Calculated properties

* LaRu2Si2 (I4/mmm, no. 139): DFT (r2SCAN) V/N 18 Å³ per atom